First-principles data

When the reaction Si-N + H2 → Si-H + H-N of one molecule with one Si-N bond in amorphous phase of Hf₂Si₂O₅N₂ (at one 1.68 Å bond picked as typical, with the attacked Si bonded to 2 O and 2 N, and the leaving N to 2 Si and 1 Hf at angles of 126° and 134° to the bond, with the molecule beside it, before it reacts) is calculated with r2SCAN+rVV10 (remark: a learned potential made the glass), the Bader atomic charge Q of the attacked silicon centre is 3.17 e, the QTAIM charge of the leaving N atom is -2.18 e, the Bader charge on the attacking H atom of the molecule is -0.01 e and the Bader charge on the transferred H atom is -0.01 e. When the complex formed by gallium substituting for zirconium and niobium substituting for zirconium in m-ZrO₂ (charge +1, spin 1/2, about C1 symmetry, nucleus: Zr with 7 O at 2.04 to 2.31 Å, 2.31 Å from the atom with the most spin) is calculated with r2SCAN on HSE06 geometries (remark: a lower, rearranged state exists), the ⁹¹Zr quadrupole coupling constant CQ is -28.3 MHz and the N↑ − N↓ in the atom's Voronoi cell is -0.012 electrons.